Task: estimate the PBEsol result for HgCd2S3 (P3m1) (on the lattice of HgZn2S3).
Answer: mean nearest-neighbor separation 2.389 Å and ⟨dNN⟩ (Cd site, 4-fold coordination) 2.389 Å